Within HSE06 hybrid DFT, In2NBi (P4/nmm) is found to have an E_f of 0.36 eV per atom.
Cl6 Hg1 In1 Tl1 (P312) was studied in PET-MAD-S 1.6 (machine-learned potential) (remark: without LO-TO splitting), where its highest Γ-point phonon frequency equals 270 cm⁻¹.
Within r2SCAN meta-GGA, MgCd3O4 (P-43m) is found to have a G_Hill of 22.78 GPa, an E_VRH of 64.01 GPa, a C11 of 125.8 GPa, a C12 of 105.4 GPa and a C44 of 38.70 GPa.
β1-Cu₃Al (uniaxial [111] strain of -0.75%) was studied in PET-OMat-S (machine-learned potential), where its volume equals 12.3 Å³/atom.
Pd3 V2 (I4/mmm) was studied in BEEF-vdW, where its min. optical phonon freq. at Γ (imag. as negative) equals 88.32 cm⁻¹.
Al1 Ca3 N3 (P4/mmm) (uniaxial [001] strain of -1%) was studied in DFT (PBEsol), where its min. optical phonon freq. at Γ (imag. as negative) equals 118.8 cm⁻¹.
orthorhombic tin monosulfide (Pnma) (external pressure of 1 GPa) was studied in DFT (PBEsol) (remark: without LO-TO splitting), where its highest Γ-point phonon frequency equals 276 cm⁻¹.
SnSi9 (Imm2) was studied in PET-OMAD-S (machine-learned potential), where its E_f equals 0.05 eV per atom.